DFT results

## CeEuN<sub>2</sub> in P4/mmm
DFT (r2SCAN) results
average volume per atom: 16.2 A^3/atom

## ThIF<sub>3</sub> in P2<sub>1</sub>/m
r2SCAN+rVV10 results
average volume per atom: 19.7 A^3/atom

## CsTl<sub>4</sub>BrF<sub>4</sub> in R-3m
r2SCAN+rVV10 results
average volume per atom: 24.3 A^3/atom

## LuMg<sub>2</sub>Rh<sub>4</sub>Bi in R-3m
DFT (r2SCAN) results
average volume per atom: 16.7 A^3/atom

## Sr<sub>2</sub>PtO in R-3m
hybrid DFT (HSE06) results
average volume per atom: 22.4 A^3/atom

## NaNiF4 in C2
r2SCAN+U results
average volume per atom: 12.4 A^3/atom

## Li<sub>10</sub>Mn<sub>2</sub>O<sub>7</sub> in P-1
DFT-PBE results
average volume per atom: 9.6 A^3/atom

## K3Fe2Cl9 in R3m
r2SCAN+U+rVV10 results
average volume per atom: 25.0 A^3/atom